compound & symmetry & case & method & calculated bandgap [eV] \\
\hline
ZrNbN2 & P-6m2 & -0.5% biaxial strain in the (0001) plane & WC+SOC & 0.00 \\
Sn$_{2}$SSe & P4/mmm & -0.8% uniaxial deformation along [100] & LDA & 0.00 \\
ZrS$_{2}$ & - & 2D slab & HSE06@PBE & 2.11 \\
Nb$_{2}$FeLiO$_{6}$ & Pmm2 & under 8 GPa pressure & rSCAN & 0.00 \\